amorphous InGaZnO4 (cooled at 270 K/ps), O atom (bonded to 2 In and 2 Ga at 1.85 to 2.49 Å), defect-free, quenched sample 5 by r²SCAN (remark: such values missed their lab check; a learned potential made the glass) => ¹⁷O QCC (C_Q) 3.26 MHz, EFG asymmetry parameter η 0.56